Computed values

DFT (PBE) run on InAs, (110) slab, ≈9-Å-thick layer finished: electron affinity (EA) = 4.02 eV